Simulation summary

DFT (r2SCAN) gives orthorhombic palladium gallium iridium oxide (PdGa2Ir3O12) [Cmmm] a magnetization M of 0.1 μB per atom. DFT (r2SCAN) gives rhombohedral NiPt3 intermetallic [R-3m] (remark: the magnetic order is undecided) a magnetization M of 0.4 μB per atom. r2SCAN+rVV10 gives rhombohedral lithium beryllium iodide (LiBe6I13) [R-3] a magnetization M of 0.0 μB per atom. DFT (r2SCAN) gives orthorhombic cesium strontium tantalum oxide (CsSrTaO4) [Pnma] a magnetization M of 0.0 μB per atom. hybrid DFT (HSE06) gives monoclinic potassium copper zirconium sulfide (KCuZrS3) [P21/m] a magnetization M of 0.0 μB per atom. r2SCAN+rVV10 gives tetragonal barium selenide (BaSe3) [P-421m] a magnetization M of 0.0 μB per atom. hybrid DFT (HSE06) gives AcGaO3 [R-3c] a magnetization M of 0.0 μB per atom. DFT (r2SCAN) predicts that rhombohedral SmCu(CN2)2 [R-3m] (remark: 4f moments left out) has a magnetization M of 0.0 μB per atom. r2SCAN+rVV10 predicts that tetragonal AgAl3Sb2Te2 [P-4m2] has a magnetization M of 0.0 μB per atom. hybrid DFT (HSE06) gives La3Y5Mg4Te4Se12 [Pm] a magnetization M of 0.0 μB per atom. r2SCAN+U gives rhombohedral magnesium aluminum titanium oxide (MgAl2TiO6) [R3] a magnetization M of 0.0 μB per atom. DFT (r2SCAN) gives cubic Tl [Fm-3m] a magnetization M of 0.0 μB per atom. r2SCAN+rVV10 gives La2AcWO6Cl3 [P21/m] a magnetization M of 0.0 μB per atom. DFT (r2SCAN) gives trigonal Mg2PdAu5Zn2Al2 [P-3m1] a magnetization M of 0.0 μB per atom. DFT (r2SCAN) predicts that K3CuF6 [P21/c] (remark: the magnetic order is undecided) has a magnetization M of 0.0 μB per atom. r2SCAN+U predicts that trigonal nickel cobalt oxide (Ni18Co5O24) [P-3m1] (remark: the magnetic order is undecided) has a magnetization M of 0.0 μB per atom. DFT (r2SCAN) predicts that orthorhombic Zr6ReZn5 intermetallic [Cmmm] has a magnetization M of 0.0 μB per atom. r2SCAN+rVV10 predicts that Li2Mg22N7F25 [P4/mmm] has a magnetization M of 0.0 μB per atom. DFT (PBEsol) predicts that monoclinic GeNb2O6 [C2/c] has a magnetization M of 0.0 μB per atom. DFT (r2SCAN) predicts that Sr5Ge2 [C2/c] has a magnetization M of 0.0 μB per atom. r2SCAN+rVV10 predicts that monoclinic Bi2SbSe4 [C2/m] has a magnetization M of 0.0 μB per atom. DFT (r2SCAN) predicts that rhombohedral Al8B4C3 [R-3c] has a magnetization M of 0.0 μB per atom. DFT (r2SCAN) predicts that Re2Si3 [I4/mmm] has a magnetization M of 0.0 μB per atom. optB88-vdW predicts that rhombohedral calcium aluminum telluride (CaAl2Te4) [R-3m] has a magnetization M of 0.0 μB per atom. DFT (r2SCAN) gives tetragonal SrAcMgAsO6 [P4/nmm] a magnetization M of 0.0 μB per atom. DFT (r2SCAN) predicts that cubic radium tin oxide (RaSnO3) [Pm-3m] has a magnetization M of 0.0 μB per atom. DFT (r2SCAN) gives orthorhombic calcium protactinium nitride (Ca2PaN3) [Cmcm] a magnetization M of 0.0 μB per atom. DFT (r2SCAN) gives hexagonal hafnium silicide (Hf5Si3) [P63/mcm] a magnetization M of 0.0 μB per atom. DFT (r2SCAN) gives rhombohedral cesium lanthanum iridium oxide (Cs10LaIr9O30) [R-3m] a magnetization M of 0.0 μB per atom. DFT (r2SCAN) gives tetragonal CsPr3Ru6Ir2Si6As2 [P-4m2] (remark: 4f moments left out) a magnetization M of 0.0 μB per atom. r2SCAN+rVV10 gives tetragonal GdAg8CuHg14B8Se32 [P-4] (remark: the magnetic order is undecided) a magnetization M of 0.1 μB per atom. HSE06+D3 predicts that rhombohedral lutetium aluminum sulfide (LuAl3S6) [R3m] has a magnetization M of 0.0 μB per atom.